First-principles data

CuIn2AsTe2 (I-4m2), (116) surface by r2SCAN → surface energy γ 0.4 J/m^2
(010) monoclinic TbMoO4Cl surface (C2/m) by r2SCAN → surface energy γ 0.4 J/m^2
(102) tetragonal ordered Mg0.5Hg0.5Te surface (I-42d) by r2SCAN → surface energy γ 0.3 J/m^2
(001) tetragonal ZnSiP2 surface (P-4m2) by r2SCAN (remark: may be polar) → surface energy γ 2.0 J/m^2
(100) tetragonal ScMn2Ga5 surface (I4/mmm) by r2SCAN → surface energy γ 1.3 J/m^2
(01-18) rhombohedral Cu3Zr3Te8 surface (R-3m) by r2SCAN → surface energy γ 0.2 J/m^2
Tl3ScSe3 (P21/m), (101) surface by r2SCAN+rVV10 → surface energy γ 0.3 J/m^2
(110) monoclinic TmMoO4Cl surface (C2/m) by r2SCAN → surface energy γ 0.5 J/m^2
(123) tetragonal ordered BeSn0.5Ge0.5P2 surface (I-4) by r2SCAN (remark: may be polar) → surface energy γ 1.1 J/m^2
(0001) rhombohedral Bi8Te3 surface (R-3m) by r2SCAN → surface energy γ 0.1 J/m^2
(001) orthorhombic HfCu surface (Cmcm) by r2SCAN+rVV10 → surface energy γ 2.3 J/m^2
(101) orthorhombic La2ZrO5 surface (Pnma) by r2SCAN → surface energy γ 1.0 J/m^2
(120) orthorhombic MoF6 surface (Pnma) by r2SCAN+rVV10 → surface energy γ 0.1 J/m^2
(021) orthorhombic MgIrIn2 surface (Cmcm) by r2SCAN → surface energy γ 1.0 J/m^2
Zr5CuBi3 (P63/mcm), (0001) surface by r2SCAN → surface energy γ 1.3 J/m^2
(123) orthorhombic Ca3Pd2Zn9 surface (Immm) by r2SCAN → surface energy γ 1.0 J/m^2